| compound | system | theory | Hirshfeld atomic charge on ruthenium in reactant 1 [e] | internuclear distance of the reacting Si–H bond in the second reactant [Å] | Mayer's bond order for the reacting silicon-hydrogen bond in the second-listed reactant | Hirshfeld charge of the silicon atom in the second reactant [e] |
|---|---|---|---|---|---|---|
| gas-phase oxidative addition Ru(dmbd)(CO)2 + SiH2Cl2 → RuH(SiHCl2)(dmbd)(CO)2 | dmbd: 2,3-dimethylbutadiene | ωB97X-D3(BJ) | 0.30 | 1.47 | 0.94 | 0.35 |